Simulation summary

crystal & space group & functional & remark & alloy formation enthalpy from the Amm2 parent compounds In3GaSb4 and In3GaP4 [meV/atom] \\
\hline
ordered In0.75Ga0.25Sb0.25P0.75 & Amm2 & HSE06 hybrid DFT & doubtful: it includes the strain energy of another functional's geometry & 15.65 \\
ordered In0.75Ga0.25Sb0.75P0.25 & Pm & WC & doubtful: it includes the strain energy of another functional's geometry & 39.16 \\